DFT results

At the DFT (PBEsol) level, PtCuAl6 (space group P-6m2, no. 187) shows an electronic DOS in a window of about ±0.2 eV centered on the Fermi energy of 0.437 states/eV per atom.